At the r2SCAN level, the (0001) facet of MgAl₁₀O₁₆ in R3m, rhombohedral shows a surface formation energy of 1.3 J/m².
At the r2SCAN level, the (110) facet of chalcopyrite MgGeP₂ shows a surface formation energy of 0.8 J/m².
At the r2SCAN level, the (100) surface of Zn4OS3 in P-43m shows a surface formation energy of 0.8 J/m².
At the r2SCAN level, the (110) facet of CaCdO₂ in P4/mmm, tetragonal shows a surface formation energy of 0.8 J/m².
According to r2SCAN, the (010) surface of AgMg2InS4 in Cm has a surface formation energy of 0.5 J/m².
At the r2SCAN level, the (310) facet of La₃Au₃Bi₄ in I4̄3d, cubic (remark: may be polar) shows a surface formation energy of 0.9 J/m².
At the r2SCAN level, the (100) facet of BaTb₂Te₄ in Pnma, orthorhombic shows a surface formation energy of 0.4 J/m².
At the r2SCAN+rVV10 level, the (011̄5) facet of In₃Te₂ in R3̄m, rhombohedral shows a surface formation energy of 0.4 J/m².
At the r2SCAN level, the (21-30) surface of Ca2Pd6As3 in P-62m shows a surface formation energy of 1.0 J/m².
At the r2SCAN+rVV10 level, the (102̄) facet of SmBi₃S₆ in P2₁/m, monoclinic shows a surface formation energy of 0.5 J/m².
At the r2SCAN level, the (101) facet of HfMoAl₆ in P4/mmm, tetragonal shows a surface formation energy of 1.7 J/m².
At the r2SCAN level, the (010) facet of Ag₂HgSiSe₂S₂ in Pmn2₁, orthorhombic shows a surface formation energy of 0.2 J/m².
At the r2SCAN+rVV10 level, the (103) surface of PbHfS3 in Pnma (remark: perhaps lowered by a distortion) shows a surface formation energy of 0.4 J/m².
According to r2SCAN, the (102) facet of Li₂Cd₅O₅ in C2/m, monoclinic has a surface formation energy of 0.7 J/m².
According to r2SCAN, the (101̄1) facet of TmAgTe₂ in P3̄m1, trigonal has a surface formation energy of 0.3 J/m².
According to r2SCAN+rVV10, the (101) surface of SrPtSn in Pnma has a surface formation energy of 0.8 J/m².
At the r2SCAN level, the (100) surface of LaCoNi4 in Cmmm shows a surface formation energy of 1.8 J/m².
According to r2SCAN+rVV10, the (010) surface of MgCdSe2 in Pna21 has a surface formation energy of 0.5 J/m².
According to r2SCAN+rVV10, the (110) facet of cation-ordered wurtzite Zn₃WN₄ has a surface formation energy of 1.3 J/m².
At the PBEsol level, the (310) facet of columbite CaNb₂O₆ shows a surface formation energy of 1.0 J/m².
At the r2SCAN+rVV10 level, the (112) facet of Ga₂GeTe in P4̄m2, tetragonal shows a surface formation energy of 0.7 J/m².
According to r2SCAN+rVV10, the (010) facet of LuYO₂(O₂) in Cm, monoclinic has a surface formation energy of 1.7 J/m².
At the r2SCAN+rVV10 level, the (021) facet of Au₂InTe₃ in Cc, monoclinic (remark: perhaps lowered by a distortion) shows a surface formation energy of 0.4 J/m².
According to r2SCAN, the (101) facet of KGaSb₄ in Pnma, orthorhombic has a surface formation energy of 0.5 J/m².